First-principles data

Co3Ga2Al2 in R-3m, (0001) surface, 12.8 Å film
functional: LDA
remark: doubtful: it includes the strain energy of another functional's geometry
surface energy γ: 1.68 J/m²